Calculated properties

15R-ZnS (space group R3m), Bi-on-S substitution (site 4 of 5), site fraction 1/20
functional: r2SCAN
remark: doubtful: the moment doesn't fit the electron count, so bands are partly filled on this k-mesh
net spin magnetization integrated over the cell: 0.778 μ_B
maximum spin magnetic moment on a single atom: 0.137 μ_B

Al2GaP2As (space group P3m1), neutral Al vacancy (next to 4 P), 24 atoms/cell
functional: rSCAN
remark: doubtful: the moment doesn't fit the electron count, so bands are partly filled on this k-mesh
net spin magnetization integrated over the cell: 1.222 μ_B
maximum spin magnetic moment on a single atom: 0.215 μ_B

KSrCO3F (space group P-6m2), P-on-O substitution, site fraction 1/18
functional: revPBE+D3(BJ)
net spin magnetization integrated over the cell: 1.002 μ_B
maximum spin magnetic moment on a single atom: 0.348 μ_B

PbFCl-type SrFCl, O-on-F substitution, x_O = 12.5%
functional: r2SCAN
net spin magnetization integrated over the cell: 0.999 μ_B
maximum spin magnetic moment on a single atom: 0.694 μ_B

In5Ga3Se5S3 (space group P1), neutral Ga vacancy (site 1 of 3), 32 atoms/cell
functional: PBE+D3(BJ)
remark: doubtful: the moment doesn't fit the electron count, so bands are partly filled on this k-mesh
net spin magnetization integrated over the cell: 0.555 μ_B
maximum spin magnetic moment on a single atom: 0.028 μ_B

antifluorite K2S, neutral K interstitial, 24 atoms/cell
functional: PBEsol
remark: doubtful
net spin magnetization integrated over the cell: 0.097 μ_B
maximum spin magnetic moment on a single atom: 0.002 μ_B

ScInGaAlS6 (space group R3), Zn-on-Ga substitution, site fraction 1/4
functional: PBE
remark: doubtful
net spin magnetization integrated over the cell: 0.195 μ_B
maximum spin magnetic moment on a single atom: 0.016 μ_B

MgMnO3 (space group R-3), neutral Li interstitial, 40-atom cell
functional: PBEsol
remark: doubtful
net spin magnetization integrated over the cell: 0.005 μ_B
maximum spin magnetic moment on a single atom: 2.645 μ_B